* OZn, (Ga_Zn–Va_Zn) defect complex, charge +1, spin 1, about Cs symmetry, nucleus: Zn with 4 O at 1.93 to 2.01 Å, 2.01 Å from the atom with the most spin, mean of 2 alike: PBEsol on HSE06 geometries (remark: the isotropic part lacks core polarization) isotropic part of the zinc-67 hyperfine coupling -7.44 MHz, ⁶⁷Zn anisotropic hyperfine constant b (A∥ = a + 2b) 1.10 MHz